| Compound | Symmetry | Functional | Result |
|---|---|---|---|
| La3SnGe | Fmmm | r2SCAN | magnetic moment 0.00 μB/atom |
| Al1 Ti3 | Pmmn | r2SCAN | mean Bader basin volume (Ti) 14.9 Å³; mean Bader basin volume (Al) 22.2 Å³ |
| C1 Ni1 Pd1 Y2 | P4/mmm | r2SCAN | interband ε2 (3 eV) 8.7; interband ε2 (5 eV) 7.2 |
| S3 Sn1 Sr1 | R-3 | r2SCAN+rVV10 | elastic constant (C15) 8.9 GPa |